Calculated properties

the gas-phase pre-insertion complex of Al(CH₃)₂Cl and GeH₂ leading to Al(GeH₂CH₃)(CH₃)Cl (singlet spin state) was studied in r²SCAN-D4//ωB97X-D3(BJ) (remark: not checked against measurements), where its H − H(separated reactants) at 298 K equals -127.4 kJ/mol. Within rev-vdW-DF2, the band of the bend of OH bonded to Hf and Si (one mode per cell) at the reacting site after the step O-HfCl3* + iPrOH → O-HfCl2(OiPr)* + HCl (earlier: HfCl4 binds at O-H and loses Cl as HCl) on Q³ α-cristobalite SiO₂(101) surface (4.9 SiOH nm⁻²) (in-plane cell area of 1.6 nm²) (remark: not checked against measurements; the product may have lower forms) is found to have an IR intensity per cell with the field normal to the surface of 100 km/mol. Vacancy-mediated migration of Cd in ZrB₂ (P6/mmm) (replacing zirconium, with a zirconium-site vacancy as its partner) was studied in r²SCAN (remark: this method missed its lab check; may not be converged with the cell's size), where its activation energy of diffusion at a fixed vacancy concentration equals 5.08 eV. Within HSE06 ΔSCF on r²SCAN geometries, the nearest metal to an H on metal at an O vacancy holding one H (charge -1; with two electrons trapped on metals) in amorphous In-Zn-O with In:Zn = 1:3 (remark: not checked against measurements; a learned potential made the glass; most sites may ionize in a larger cell; some sites aren't minima in HSE06; some sites include a lasting rearrangement of the glass; most sites are probably less stable than at charge +1) is found to have a 1σ spread of the Zn 2p core-level binding-energy shift over 23 sites where that atom is Zn of 0.23 eV. thermal ALD of NiAl on Al-terminated NiAl(100) from Ni(iPr-amd)2, then Al(CH3CH(CH2)CH3)3 (doses: 10 Pa for 2 s then 100 Pa for 10 s, with 5 s purges, iPr-amd: N,N'-diisopropylacetamidinate) was studied in a mean-field microkinetic model on optB88-vdW//rev-vdW-DF2 (worse than guessing on published processes) (remark: this model missed its lab check; the model has no sink for the precursor's carbon, so any that stays limits growth; no growth of NiAl, with solid AlN favoured; that may be false, as this functional puts deposition too far uphill; the co-reactant alone keeps depositing its own metal), where its net growth per cycle of aluminum at a deposition temperature of 100 °C equals 0.0073 atoms/nm² and its net growth per cycle of nickel at a deposition temperature of 100 °C equals 0.00 atoms/nm². The open [112̄] step on the (111) surface of Ni (Fm3̄m) (vicinal (243), 7.3 Å terraces, step height 1 ML, no reconstruction, avg. over Ni sites with CN = 9 for r_cut = 2.94 Å) was studied in GGA-PBEsol, where its atomic shift from the bulk-truncated position perpendicular to the vicinal plane (positive toward the vacuum) equals -0.02 angstrom, its average bond length change relative to bulk equals -0.7 %, its mean energy of the filled d states (EF set to zero) equals -1.83 eV and its magnetic moment on the atom equals 0.68 Bohr magnetons. the reaction 2 Ni(acac)2(g) + 14 Al(CH3)2Cl(g) + 13/2 H2(g) → Ni2Al3(s) + 4 Al(acac)(CH3)2(g) + 7 Al(CH3)Cl2(g) + 13 CH4(g) (acac: acetylacetonate) was studied in RPBE//rev-vdW-DF2 (remark: this method missed its lab check, putting depositions too far uphill), where its ΔEel for the reaction equals -18.98 eV, its reaction free energy ΔG(T = 200 °C, pi = 1 bar for each gas) equals -16.99 eV, its reaction free energy ΔG(T = 300 °C, pi = 1 bar for each gas) equals -16.79 eV and its reaction free energy ΔG(T = 400 °C, pi = 1 bar for each gas) equals -16.58 eV. the transition state of the gas-phase ligand exchange ReF6 + SiH2Cl2 → ReHF5 + SiHCl2F (doublet path) was studied in ωB97X-D3(BJ), where its bond-breaking Re···F distance equals 1.95 angstrom, its Mayer bond index of the breaking Re···F bond equals 0.73, its bond-breaking Si···H distance equals 1.54 angstrom, its Mayer bond index of the breaking Si···H bond equals 0.58, its length of the forming Re–H bond equals 1.86 angstrom and its BO_Mayer(Re–H) of the forming bond equals 0.36. The point defect Wᵢ in body-centered tetragonal NbO₂ (I4₁/a) was studied in r²SCAN (remark: this charge state isn't settled), where its r_min(W–O), charge state q = +4 equals 2.10 angstrom, its r_min(W–O), charge state q = +2 equals 2.10 angstrom and its r_min(W–O), charge state q = 0 equals 2.10 angstrom. The Cl_O–Oᵢ center in monoclinic ZrO₂ (P2₁/c) (charge -2, spin 1/2, on the O site with 3 Zr at a mean 2.09 Å, about C1 symmetry, nucleus: Zr with 6 O at 2.11 to 2.28 Å and 1 Cl at 2.48 Å, with the most spin) was studied in DD-PBE0 on HSE06 geometries (remark: hardly checked against measurements for such a metal; much of the isotropic part may be the PAW potential's error; the isotropic part is numerically unsure by about 3 MHz; the orbital term is left out, and may be large; the isotropic part lacks core polarization), where its isotropic ⁹¹Zr HFCC equals 77.8 MHz. SiCl₄* dissociation into SiCl₃* and Cl* on Si-terminated Mo₃Si(110) with 8.9 preadsorbed O atoms per nm² (in-plane cell area 1.35 nm²) was studied in RPBE//rev-vdW-DF2 (remark: the layer has a lower arrangement that the search missed; the layer rearranges into a higher form than its reference, and a lower one may exist; the reactant is unbound in this method, so this means little), where its activation energy (Ea) relative to the adsorbed reactant state equals 1.67 eV. Within harmonic transition-state theory on RPBE//rev-vdW-DF2, the surface reaction Ta(CH₃)(NH₂)Cl₂* → Ta(CH₃)Cl₂* + NH₂* on the N termination of ε-phase TaN(101̄1) is found to have a log10 of the forward rate constant in s⁻¹ at 200 °C of 6.9, a log10 of the forward rate constant in s⁻¹ at 300 °C of 8.1, a log10 of the forward rate constant in s⁻¹ at 400 °C of 9.0 and a log10 of the site-normalized backward rate constant in s⁻¹ at unit coverages, 300 °C of 0.8.